Simulation summary

| crystal | symmetry | system | functional | electronic density of states near the Fermi level (within about 0.4 eV) [states/eV per atom] |
|---|---|---|---|---|
| Nb3Cu | P4/nmm, no. 129 | V_Cu^{0} defect, 32-atom supercell | HISS | 0.701 |